Simulation summary

According to r²SCAN+rVV10, a free-standing (011) film of 5 cation layers cut from polar orthorhombic (Pmn21) HfO2 (indexed on a 3.4 × 5.1 × 3.8 Å cell, with 2 × (O replaced by 2 F) on each face per 43 Å² cell, faces named by its polarization as cut) (remark: not checked against measurements; the film left that phase as it relaxed, and what it became depends on the search) has an excess stress per surface in the direction of the 6.81 Å cell edge (positive values tensile) of 4.78 N/m, an excess in-plane normal force per unit width per face perpendicular to the 6.81 Å cell edge (positive in tension) of -1.70 N/m and an excess shear stress abs(σ12) per slab surface (axis 1 along the 6.81 Å lattice vector) of 1.25 N/m.